Q: What does r2SCAN+rVV10 with HSE06 band edges give for the Sr$_{3}$As$_{4}$(010) [Fdd2]/Si(111) [Fd-3m] heterointerface, fit 3?
A: The hole barrier from Sr$_{3}$As$_{4}$ into Si is 0.156 eV and the electron barrier from Si into Sr$_{3}$As$_{4}$ is 0.171 eV.

Task: estimate the DFT-r2SCAN result for MnCoAl (space group I4mm, no. 107).
Answer: magnetic moment per atom 1.67 μ_B/atom

Task: estimate the r2SCAN+rVV10 result for La$_{2}$SiO$_{5}$(100) with a Re(0001) overlayer (remark: this method failed a lab check: a work of adhesion's change between two substrates).
Answer: work of separation 1.41 J m-2, W$_{ad}$ (capped at 2γ_metal) 1.41 J m-2 and contact angle (CA) 124 deg

Q: What does r2SCAN+rVV10 give for Bi$_{4}$Se$_{3}$(0001) [R-3m]/SnO$_{2}$(101) [P4$_{2}$/mnm]?
A: The shortest interfacial contact distance is 2.63 angstrom and the interface dipole potential is -1.49 eV.